Calculated properties

Compound; System; Theory; Remark; Result
thermal ALD of TiN on N/Ti-terminated TiN(100) from Ti(C6H6)2, then NH3; doses: 10 Pa for 2 s then 100 Pa for 10 s, with 5 s purges; a mean-field microkinetic model on optB88-vdW//rev-vdW-DF2 (worse than guessing on published processes); "this model missed its lab check; the model lacks some of a nitride's states, so a lack of growth may be false; growth from the precursor alone may be false; the model has no sink for the precursor's carbon, so any that stays limits growth; no growth of TiN; that may be false, as this functional puts deposition too far uphill; the lack of growth may be false, as a ligand can't leave in the model"; "net N deposition per ALD cycle at 100 °C 0.00 atoms/nm²; net Ti deposition per ALD cycle at 100 °C 0.00 atoms/nm²; net N deposition per ALD cycle at 200 °C 0.00 atoms/nm²; net Ti deposition per ALD cycle at 200 °C 0.00 atoms/nm²"
thermal ALD of TaN on N-terminated ε-TaN(10-11) from TaI5, then H2, then NH3; doses: 10 Pa for 2 s then 100 Pa for 10 s then 100 Pa for 10 s, with 5 s purges; a mean-field microkinetic model on optB88-vdW//rev-vdW-DF2 (worse than guessing on published processes); "this model missed its lab check; the model lacks some of a nitride's states, so a lack of growth may be false; self-limited growth, off the film's composition; the amount may depend on the film's assumed reach"; "net N deposition per ALD cycle at 400 °C 6.6 atoms/nm²; net Ta deposition per ALD cycle at 400 °C 4.3 atoms/nm²"